monoclinic TaNbCr2Mo8 (C2/m, monoclinic) by DFT (LDA) (remark: doubtful: it includes the strain energy of another functional's geometry) => energy of mixing from NbCrMo4 and TaCrMo4 in the Cmmm structure -0.093 meV/atom